DFT results

* PH3 adsorbed on bare Pd(111), coverage 0.95 per nm², intact: RPBE shortest bond from adsorbate P to surface Pd 2.46 Å